{"formula": "rocksalt BaS", "observed": "formation enthalpy -464 kJ/mol (298 K)", "xc": "r²SCAN+rVV10", "formation energy [eV atom⁻¹]": -2.4}
{"formula": "PrYCl6", "sg": "P-6", "xc": "r²SCAN+rVV10", "formation energy [eV atom⁻¹]": -2.7}
{"formula": "BaGeO3", "sg": "P-1", "xc": "r²SCAN+rVV10", "formation energy [eV atom⁻¹]": -2.5}
{"formula": "Ac2BiSbO2", "sg": "P-4m2", "xc": "r²SCAN+rVV10", "formation energy [eV atom⁻¹]": -2.4}
{"formula": "NaAg2SbTe4", "sg": "P4/mmm", "xc": "r²SCAN+rVV10", "formation energy [eV atom⁻¹]": -0.2}
{"formula": "Na5AuBi2", "sg": "P-6m2", "xc": "r²SCAN+rVV10", "formation energy [eV atom⁻¹]": -0.4}
{"formula": "ordered NaZnAs0.5P0.5", "sg": "Pmmn", "xc": "r²SCAN", "formation energy [eV atom⁻¹]": -0.5}
{"formula": "AgZn2InSe4", "sg": "I-4", "xc": "r²SCAN", "formation energy [eV atom⁻¹]": -0.7}
{"formula": "LiBaAs", "sg": "P63/mmc", "xc": "r²SCAN+rVV10", "formation energy [eV atom⁻¹]": -1.2}
{"formula": "Na2MgGeS4", "sg": "Pc", "xc": "r²SCAN+rVV10", "formation energy [eV atom⁻¹]": -1.1}
{"formula": "Sb2O3", "sg": "Cmc21", "observed": "Sb2O3 (phase not stated): formation enthalpy -164.9 kcal/mol, or -1.43 eV/atom (298 K)", "xc": "r²SCAN+rVV10", "formation energy [eV atom⁻¹]": -1.4}
{"formula": "Pr2MgAu4Hg2", "sg": "R-3m", "xc": "r²SCAN", "formation energy [eV atom⁻¹]": -0.6}
{"formula": "K5AuAs2", "sg": "P63/mmc", "xc": "r²SCAN+rVV10", "formation energy [eV atom⁻¹]": -0.6}
{"formula": "β-VO(PO4)", "observed": "VO(PO4) (phase not stated): formation enthalpy -1658.5 kJ/mol, or -2.4556 eV/atom (298 K)", "xc": "HSE06", "formation energy [eV atom⁻¹]": -2.3}
{"formula": "LiMgHgIn", "sg": "F-43m", "xc": "r²SCAN", "formation energy [eV atom⁻¹]": -0.2}
{"formula": "TiNi2Zn", "sg": "Fm-3m", "xc": "r²SCAN", "formation energy [eV atom⁻¹]": -0.4}